Computed values

- 8-formula-unit anatase TiO2 cell containing 2 In_Ti and 2 Cl_O, minimum-energy configuration among those tried, stress σ = 0, SG Cm, ideal anatase axes a ≤ b: PBEsol on r²SCAN+rVV10 geometries (remark: this method missed its lab check; the anatase cell is probably only metastable) electronic contribution to the permittivity along a 5.18, b-axis optical permittivity 4.66, optical-frequency dielectric constant for E ∥ c 5.02
- rutile TiO2 with 1 Ti replaced by Si in a supercell of 8 formula units, (110)-oriented film under +2% biaxial strain, space group P1, axes of the ideal rutile cell with a ≤ b: DFT (PBEsol) (remark: the same calculation in PBEsol on the r2SCAN+rVV10 structure missed its lab check; for one orientation of the dopants) electronic contribution to the permittivity along a 6.59, b-axis optical permittivity 6.60, optical-frequency dielectric constant for E ∥ c 8.00
- LaScO3 in its perovskite form, P21/c film in (111) orientation, strained +2% along both in-plane directions, a ≤ b ≤ c in the pseudocubic basis: PBEsol on r²SCAN+rVV10 geometries (remark: this method missed its lab check) electronic contribution to the permittivity along a 5.12, b-axis optical permittivity 5.12, optical-frequency dielectric constant for E ∥ c 4.97
- perovskite SrTiO3 with 1 Zr for Ti in 4 formula units, (001) film at +3% biaxial strain, space group P1, pseudocubic axes a ≤ b: DFT (LDA) (remark: the same calculation in PBEsol on the r2SCAN+rVV10 structure missed its lab check; for one orientation of the dopants) electronic contribution to the permittivity along a 5.30, b-axis optical permittivity 5.30, optical-frequency dielectric constant for E ∥ c 5.58
- anatase-phase TiO2 with 1 Pb substituted for Ti and 1 O atom removed in a cell of 12 formula units, lowest-energy config. found, stress σ = 0, s.g. P1, ideal anatase axes a ≤ b: DFT (PBEsol) (remark: the same calculation in PBEsol on the r2SCAN+rVV10 structure missed its lab check; the anatase cell is partly reconstructed) electronic contribution to the permittivity along a 6.28, b-axis optical permittivity 6.51, optical-frequency dielectric constant for E ∥ c 5.88
- (100)-oriented TiO2/GeO2 superlattice in the rutile structure, 2 and 1 cation planes in turn, stress-free, space group Pnnm, the ideal rutile cell's axes: DFT (LDA) (remark: the same calculation in PBEsol on the r2SCAN+rVV10 structure missed its lab check) electronic contribution to the permittivity along a 5.91, b-axis optical permittivity 5.94, optical-frequency dielectric constant for E ∥ c 7.48
- (100)-oriented TiO2/SiO2 superlattice in the rutile structure, 2 and 1 cation planes in turn, stress-free, space group Pnnm, the ideal rutile cell's axes: DFT (LDA) (remark: the same calculation in PBEsol on the r2SCAN+rVV10 structure missed its lab check) electronic contribution to the permittivity along a 5.64, b-axis optical permittivity 5.61, optical-frequency dielectric constant for E ∥ c 7.35
- rutile TiO2 with 1 Ge for Ti in 8 formula units, (110) film clamped to the lattice of IrO2, space group Cm, the ideal rutile cell's axes a ≤ b: PBEsol on r²SCAN+rVV10 geometries (remark: this method missed its lab check; for one orientation of the dopants) electronic contribution to the permittivity along a 7.18, b-axis optical permittivity 7.18, optical-frequency dielectric constant for E ∥ c 7.59